- Sc4GaAl3N8 (Cm), Si substituting for N (site 6 of 8), 1 in 24: LDA total spin moment m_s of the cell 0.929 Bohr magnetons, largest atomic spin magnetic moment 0.159 Bohr magnetons
- LiCu3MnSe4 (P-43m), neutral Li vacancy, 36-atom cell: HSE06 total spin moment m_s of the cell 11 Bohr magnetons, largest atomic spin magnetic moment 3.971 Bohr magnetons